With r2SCAN+rVV10, we obtain for the (30-2) surface of Li2InAlTe4 (C2) a specific surface energy of 0.47 J m⁻².